Simulation summary

We ran r²SCAN on Al2TiO5 (aluminium titanate) in Cmc2_1, #36 (300 K) and found that its lattice thermal conductivity along the a axis is 5.1 W/(m·K), its κph ∥ b is 7.1 W/(m·K) and its lattice thermal conductivity κl in the c direction is 7.6 W/(m·K). Experiment gives Al2TiO5 (orthorhombic, Cmcm) a thermal conductivity of 2 W/(m K) (ceramic, 293 K). Experiment gives Al2TiO5 (tialite, Cmcm) a thermal conductivity of 2 W/(m K) (ceramic, sintered at 1500 C, density only 2.9-3.0 g/cm3).

We ran HSE06 on NH6AsO4 (ADA) in I-42d, #122 and found that its high-frequency dielectric constant is 2.40, its RI is 1.55, its birefringence is 0.084, its reflectivity below the band gap is 0.046 and its high-frequency polarizability α∞ is 8.51 Å³ per formula unit. In the lab, NH6AsO4 (I-42d) shows a refractive index of 1.577 (tetragonal, at 589 nm, in the basal plane).

When Ba2Nb2O7 in Cmc2_1, #36 (600 K) is calculated with r²SCAN, the ω at 50% κph accumulation is 89 cm^-1 and the ω at 90% κph accumulation is 365 cm^-1.

We ran HSE06+SOC on hole carriers in Cd2SeS in P3m1, #156 and found that its thermopower at 900 K for a doping level of 1e+18 cm⁻³ is 656 μV K⁻¹, its thermopower at 900 K for a doping level of 1e+19 cm⁻³ is 460 μV K⁻¹, its thermopower at 900 K for a doping level of 1e+20 cm⁻³ is 272 μV K⁻¹ and its thermopower at 900 K for a doping level of 1e+21 cm⁻³ is 123 μV K⁻¹.

We ran r²SCAN on LaIrO3 in Pnma and found that its high-frequency dielectric constant is 8.46, its phonon contribution to the static permittivity is 11.5, its RI is 2.91, its birefringence is 0.118, its reflectivity below the band gap is 0.238 and its high-frequency polarizability α∞ is 10.8 Å³ per formula unit.

We ran HSE06+SOC on electrons in Mg2HgZnS4 in I-42m and found that its highest power factor normalised by the relaxation time at 300 K is 1.9 ×10¹⁰ W/(m K² s), its highest power factor normalised by the relaxation time at 600 K is 5.3 ×10¹⁰ W/(m K² s) and its highest power factor normalised by the relaxation time at 900 K is 9.4 ×10¹⁰ W/(m K² s).

When BaCaMnSe3 in Cmcm is calculated with HSE06, the high-frequency dielectric constant is 5.28, the RI is 2.30, the birefringence is 0.068, the reflectivity below the band gap is 0.155 and the high-frequency polarizability α∞ is 23.1 Å³ per formula unit.

When Ba2TaO4 in I4/mmm, #139 is calculated with r²SCAN, the single-axis rms displacement u_rms (Ba, 0 K) is 0.036 Å, the single-axis rms displacement u_rms (Ta, 0 K) is 0.026 Å and the single-axis rms displacement u_rms (O, 0 K) is 0.059 Å.

When GaAl(BO3)2 in R-3, #148 is calculated with r²SCAN, the shortest B–O distance is 1.38 Å, the shortest Al–O distance is 1.92 Å and the shortest Ga–O distance is 2.00 Å.

We ran r²SCAN on CuZnV2O7 in C2, #5 and found that its isochoric specific heat capacity (298 K) is 0.593 J/(g K).

We ran HSE06+SOC on hole carriers in Sr2Bi2O2S3 in C2/m, #12 and found that its highest power factor normalised by the relaxation time at 300 K is 7.7 ×10¹⁰ W/(m K² s), its highest power factor normalised by the relaxation time at 600 K is 24 ×10¹⁰ W/(m K² s) and its highest power factor normalised by the relaxation time at 900 K is 42 ×10¹⁰ W/(m K² s).

We ran r²SCAN on CuMnCrS4 in Imma, #74 and found that its u_rms(Cu) along a at 298 K is 0.089 Å, its root mean square displacement (RMSD) of Cu along the crystallographic b axis at 298 K is 0.096 Å, its square root of the c-axis mean-square displacement (MSD) of Cu at 298 K is 0.092 Å, its u_rms(Mn) along a at 298 K is 0.075 Å, its root mean square displacement (RMSD) of Mn along the crystallographic b axis at 298 K is 0.077 Å and its square root of the c-axis mean-square displacement (MSD) of Mn at 298 K is 0.074 Å.